Calculated properties

Task: estimate the r2SCAN result for $\mathrm{Pd_{i}}$ in Ta [Im$\bar{3}$m].
Answer: Bader charge of Pd -1.48 e, magnetic moment of Pd 0 μB, relaxation volume 23.8 Å³ and shortest Pd-Ta distance 2.33 Å

Q: What does r2SCAN give for Pd interstitial migration in Mo$_2$N [I4$_1$/amd]?
A: The Bader charge of Pd (at the transition state) is -0.73 e, the magnetic moment of Pd (at the transition state) is 0 μB, the relaxation volume (at the transition state) is 23.4 Å³, the shortest Pd-Mo distance (at the transition state) is 2.25 Å and the shortest Pd-N distance (at the transition state) is 2.48 Å.

Q: What does r2SCAN give for Pd interstitial migration in ZrC [Fm$\bar{3}$m]?
A: The Bader charge of Pd (at the transition state) is -0.37 e, the magnetic moment of Pd (at the transition state) is 0 μB, the relaxation volume (at the transition state) is 24.8 Å³, the shortest Pd-C distance (at the transition state) is 1.98 Å and the shortest Pd-Zr distance (at the transition state) is 2.24 Å.

Q: What does r2SCAN give for Pd substituted at the Zr position in non-crystalline Ni$_{50}$Zr$_{50}$ (unweighted average over sites) (remark: a learned potential made the glass)?
A: The Bader charge of Pd is -0.99 e, the Bader volume of Pd is 20.4 Å³, the magnetic moment of Pd is 0 μB and the distance from Pd to its nearest atom is 2.60 Å.

Q: What does r2SCAN give for Pd diffusion by exchange with a vacancy in VN [P$\bar{6}$m2] (on the V sublattice, in a pair with one V vacancy) (remark: a structure wasn't relaxed in its final electronic state)?
A: The Bader charge of Pd (at the transition state) is 0.45 e, the magnetic moment of Pd (at the transition state) is 0.01 μB, the relaxation volume (at the transition state) is 5.5 Å³, the shortest Pd-N distance (at the transition state) is 2.08 Å and the shortest Pd-V distance (at the transition state) is 2.61 Å.